Compound; Space group; System; Functional; Work function [eV]
(0001) Ba1 Gd1 Ge2 Zn2 surface; P-3m1; -; DFT-r2SCAN; 2.3
Fe4Ni; I4/m; (121) surface; DFT-r2SCAN; 4.8
Mn13Ge2; P-1; (1-10) surface; DFT-r2SCAN; 3.6
(111) Co1 Ni1 Ti2 surface; Fm-3m; -; DFT-r2SCAN; 3.5
ThSi2; P6/mmm; (20-21) surface; DFT-r2SCAN; 3.9
(40-1) N3 Sc4 Si1 surface; C2/m; -; DFT-r2SCAN; 2.8
(331) Co1 Fe1 surface; Fd-3m; -; DFT-r2SCAN; 4.5
(103) H5 Mg2 Ni2 surface; P4/mmm; treated as non-magnetic; DFT-PBEsol; 3.7
(21-30) Ti3 Zr1 surface; P63/mmc; -; DFT-r2SCAN; 3.4
(001) Ho1 Pt5 Si1 surface; P4/mmm; -; DFT-r2SCAN; 5.2
Y2Hf2N3; R-3m; (01-18) surface; DFT-r2SCAN; 2.7
(101) Os1 Sb5 Ti10 surface; I422; -; DFT-r2SCAN; 3.7
(010) Al1 Fe4 Ge1 surface; C2/m; -; DFT-r2SCAN; 4.5
(10-11) Ag6 F12 Mg1 surface; R-3; -; DFT-r2SCAN; 6.5
(100) Co1 Ga1 Mg1 surface; P4122; -; DFT-r2SCAN; 4.4
(112) Be1 Fe2 surface; I4/mcm; -; DFT-r2SCAN; 4.3